DFT results

| Crystal | Space group | System | Theory | Remark | Result |
|---|---|---|---|---|---|
| Ge1 Ta7 | Im-3m, no. 229 | - | GGA-PBE | - | magnetic moment 0.00 μ_B/atom |
| LiNiGa2 | Fm-3m | - | GGA-PBE | - | magnetic moment 0.00 μ_B/atom |
| Ca1 Er6 Ir2 Po2 | Imm2, no. 44 | compare: mixture | LDA | 4f moments left out | LDA max. site moment 0.00 Bohr magnetons |
| Cl1 O1 Tl1 | Pmmn, no. 59 | - | vdW-DF3-opt2 | - | mass density 6.66 g/cm³; energy above the convex hull of competing phases 4 meV atom⁻¹ |